First-principles data

Task: estimate the r2SCAN+rVV10 result for a neutral Al-on-Co antisite in RuCoAl in F-43m (24-atom cell, from the pure elements) (remark: doubtful: it includes the strain energy of another functional's geometry).
Answer: formation energy -1.5 eV

Q: What does r2SCAN give for neutral Te on the Se site (Te<sub>Se</sub>) (next to 6 Pb) in Pb<sub>3</sub>SnSe<sub>2</sub>Te<sub>2</sub> in R3m (pure-element reservoirs, 32-atom supercell)?
A: The formation energy is 0.4 eV.

Q: What does PET-OMat-S (machine-learned potential) give for a neutral Sc-on-In antisite in Sc2InN3 in Pmmm (48-atom cell, from the pure elements)?
A: The formation energy is -4.7 eV.

Q: What does HSE06 give for a neutral H vacancy defect (v<sub>H</sub>) in matlockite-type calcium hydride chloride (pure-element reservoirs, 48-atom supercell) (remark: doubtful: it includes the strain energy of another functional's geometry)?
A: The formation energy is 1.5 eV.